Within PBEsol, Al at the Cd position (site 4 of 6) in Cd6STe5 (#156) (1 out of 18) is found to have a ΔE_sub of 0.8 eV. Within SG4, the (110) surface of In2GeSTe2 (I4mm) (8.9 Å film) (remark: doubtful: it includes the strain energy of another functional's geometry) is found to have a surface energy γ of 0.2 J/m^2. Zn at the Fe position in FeB (#63) (1 out of 12) was studied in HSE06 (remark: doubtful: it relaxed to a cell whose proportions differ from the given one's by over 8%), where its density of states within about 0.4 eV of the Fermi energy equals 0.211 states/eV per atom, its near-EF spin polarization equals -33.44 %, its net spin magnetization integrated over the cell equals 31.39 Bohr magnetons and its largest local spin magnetic moment μ_spin equals 3.072 Bohr magnetons. Within vdW-DF3-opt2, the (100) face of Cu2ZnO3 (#59) (film 3.9 angstroms in thickness) (remark: doubtful: it includes the strain energy of another functional's geometry) is found to have a surface energy γ of 1.1 J/m^2. The (100) face of ZrIn2Al (#139) (film 10.3 angstroms in thickness) was studied in r2SCAN, where its surface energy γ equals 1.4 J/m^2. Within HSE06, the (100) face of Rb2NbO3F (#107) (film 8.0 angstroms in thickness) is found to have an EA of 0.8 eV. Ba at the Sr position in SrMg2Pd (#63) (1 out of 8) was studied in r2SCAN, where its density of states within about 0.4 eV of the Fermi energy equals 0.532 states/eV per atom. Within HSE06, the (010) face of V2IrTe6 (#12) (film 4.0 angstroms in thickness) is found to have a calculated E_gap of 0.0 eV.